## monoclinic LaAlPAs (space group #9), at the lattice parameters of InAlPAs
TM results
computed direct gap E$_g$,dir: 0.424 eV

## NiAs-type ScTe (space group #194), [1$\bar{1}$00] axis strained uniaxially by +1%
HISS results
remark: doubtful
mean Fermi speed: 5.052 10⁵ m/s

## MgV2Cl6 (space group C2/m)
PET-OMat-S+D3(BJ) (machine-learned potential) results
remark: not the ground state; without LO-TO splitting
top zone-centre optical mode: 327 1/cm

## tetragonal MgCu$_2$SiSe$_4$ (space group #121)
r²SCAN+SOC results
electron effective mass: 0.16 m_e

## SiSn (space group Imm2), -1.5% uniaxial strain along [001]
r2SCAN results
length of lattice vector a: 4.259 Å
cell length b: 7.396 Å
unit-cell edge length c: 7.212 Å
D$_{calc}$: 4.291 g/cm³
⟨d$_{NN}$⟩: 2.480 Å
distance from silicon to the closest atom in its first coordination shell: 2.369 Å

## rhombohedral Cd$_4$Hg$_3$S$_6$Se (space group #160), P = 1 GPa
Stillinger-Weber (force field) results
frequency of the lowest Γ-point optical mode (negative values denote imaginary frequencies): 28.66 1/cm

## tetragonal CaAg$_2$SnTe$_4$ (space group #121)
r2SCAN results
D$_{calc}$: 5.106 g/cm³
⟨d$_{NN}$⟩: 2.824 Å
length of lattice vector a: 6.822 Å
unit-cell edge length c: 12.37 Å
⟨d$_{NN}$⟩ (Ca site, 4-fold coordination): 3.096 Å

## hexagonal ZrNbGaC (space group #187)
HSE06 results
atomic volume: 15.4 Å³ per atom

## Rb4SSe (space group P4/mmm)
vdW-DF-cx results
frequency of the lowest Γ-point optical mode (negative values denote imaginary frequencies): 47.63 1/cm

## cubic KSrHgBi (space group #216)
r2SCAN results
direction-averaged hole mass m$_h$ (harmonic mean): 0.358 m_e

## rhombohedral BaSrCuGe (space group #160)
PBEsol results
B$_0$: 18 GPa

## SrPbSO6 (space group P312)
HSE06 results
computed energy gap: 3.22 eV